PBEsol, with the gap widened to HSE06's gives ordered W0.5Mo0.5S2 [Pmma, No. 51] (carriers: electrons) an optical dielectric constant ε_∞ with the gap opened to match HSE06 of 10.3 and a static relative permittivity ε_r with the bandgap opened to match HSE06 of 10.4. PBEsol, with the gap widened to HSE06's predicts that HgCdBe2Te4 [I-42m, No. 121] (carriers: holes) has an optical dielectric constant ε_∞ with the gap opened to match HSE06 of 8.2 and a static relative permittivity ε_r with the bandgap opened to match HSE06 of 11.9. PBEsol, with the gap widened to HSE06's gives TmAgPo2 [P-3m1, No. 164] (carriers: holes) (remark: 4f levels left out) an optical dielectric constant ε_∞ with the gap opened to match HSE06 of 14.5 and a static relative permittivity ε_r with the bandgap opened to match HSE06 of 31.6. PBEsol, with the gap widened to HSE06's gives GeS2 [I-42d, No. 122] (carriers: electrons) an optical dielectric constant ε_∞ with the gap opened to match HSE06 of 5.1 and a static relative permittivity ε_r with the bandgap opened to match HSE06 of 8.2. PBEsol, with the gap widened to HSE06's predicts that CuAlTeSe [Cc] (carriers: electrons) has an optical dielectric constant ε_∞ with the gap opened to match HSE06 of 7.4 and a static relative permittivity ε_r with the bandgap opened to match HSE06 of 9.2. PBEsol, with the gap widened to HSE06's predicts that chalcopyrite CuBSe2 (carriers: holes) has an optical dielectric constant ε_∞ with the gap opened to match HSE06 of 8.4 and a static relative permittivity ε_r with the bandgap opened to match HSE06 of 9.3. PBEsol, with the gap widened to HSE06's gives TbBiO3 [R3c, No. 161] (remark: 4f levels left out) an optical dielectric constant ε_∞ with the gap opened to match HSE06 of 4.4 and a static relative permittivity ε_r with the bandgap opened to match HSE06 of 14.9. PBEsol, with the gap widened to HSE06's gives thortveitite (Sc2Si2O7) [C2/m] (carriers: holes) an optical dielectric constant ε_∞ with the gap opened to match HSE06 of 3.1 and a static relative permittivity ε_r with the bandgap opened to match HSE06 of 10.2. PBEsol, with the gap widened to HSE06's gives CdBeTe2 [P-4m2, No. 115] (carriers: holes) an optical dielectric constant ε_∞ with the gap opened to match HSE06 of 7.0 and a static relative permittivity ε_r with the bandgap opened to match HSE06 of 9.7. PBEsol, with the gap widened to HSE06's gives LiTaIrIn [F-43m, No. 216] (carriers: holes) an optical dielectric constant ε_∞ with the gap opened to match HSE06 of 17.3 and a static relative permittivity ε_r with the bandgap opened to match HSE06 of 30.9. PBEsol, with the gap widened to HSE06's gives BaMg2Sb2 [P-3m1, No. 164] (carriers: electrons) an optical dielectric constant ε_∞ with the gap opened to match HSE06 of 9.6 and a static relative permittivity ε_r with the bandgap opened to match HSE06 of 16.7. PBEsol, with the gap widened to HSE06's gives WTeSe [P6_3mc, No. 186] (carriers: holes) an optical dielectric constant ε_∞ with the gap opened to match HSE06 of 14.1 and a static relative permittivity ε_r with the bandgap opened to match HSE06 of 14.8. PBEsol, with the gap widened to HSE06's predicts that Cs2NaPt3RhTe6 [R-3m, No. 166] (carriers: holes) has an optical dielectric constant ε_∞ with the gap opened to match HSE06 of 10.2 and a static relative permittivity ε_r with the bandgap opened to match HSE06 of 13.0. PBEsol, with the gap widened to HSE06's predicts that ZnAl2SnAs4 [I-42m, No. 121] has an optical dielectric constant ε_∞ with the gap opened to match HSE06 of 10.1 and a static relative permittivity ε_r with the bandgap opened to match HSE06 of 12.1. PBEsol, with the gap widened to HSE06's gives Th3P4 [I-43d, No. 220] (carriers: holes) an optical dielectric constant ε_∞ with the gap opened to match HSE06 of 20.6 and a static relative permittivity ε_r with the bandgap opened to match HSE06 of 36.3. PBEsol, with the gap widened to HSE06's predicts that Ba2Pd(PO4)2 [C2/m, No. 12] has an optical dielectric constant ε_∞ with the gap opened to match HSE06 of 2.8 and a static relative permittivity ε_r with the bandgap opened to match HSE06 of 7.3.